Sc$_2$SSe$_2$ (Immm, no. 71) was studied in PET-MAD-S 1.6+D3(BJ) (machine-learned potential), where its bulk modulus B equals 54 GPa.
Within GGA-PBEsol, AlBN$_2$ (Pmc2$_1$, no. 26) (+1% (001) biaxial strain, out-of-plane dimension fixed) is found to have a ΔE vs. the undeformed cell of 3.094 meV per atom and an average in-plane stress (tensile positive) of 6.182 GPa.